- HfSi3O8 (R3m): HSE06@PBE computed band gap 6.16 eV
- In4AuNi7 (#10), +3% shear deformation between [100] and [010]: r²SCAN density of states within about 0.4 eV of the Fermi level 0.664 states/eV per atom, energy relative to the unstrained cell 1.501 meV/atom, shear stress 1.072 GPa